Formula; Symmetry; Case; Theory; Remark; ²⁹Si isotropic hf coupling (Axx + Ayy + Azz)/3 [MHz]; A_dip(²⁹Si) (A∥ = A_iso + 2A_dip) [MHz]
diamond cubic Si; Fd-3m; Pd on Si's site next to interstitial H, charge 0, spin 1/2, about C1 symmetry, nucleus: Si with 1 H at 1.70 Å, 3 Si at 2.32 to 2.37 Å and 1 Pd at 2.44 Å, 4.04 Å from the atom with the most spin; DD-PBE0 on HSE06 geometries; the isotropic part lacks core polarization; -17.2; -10.5